Computed values

Formula, Symmetry, Case, Method, Result
trigonal PtTe2, P-3m1, -, rev-vdW-DF2, wavenumber of the lowest-lying optical phonon at the Brillouin zone centre (negative if imaginary) 100.1 cm-1
rhombohedral AlInO3, R32, uniaxial strain ε = +2.25% along [0001], PBEsol, wavenumber of the lowest-lying optical phonon at the Brillouin zone centre (negative if imaginary) 149.9 cm-1; mean high-frequency relative permittivity 4.132; mean long-wavelength refractive index 2.033; double refraction (ne − no) -0.063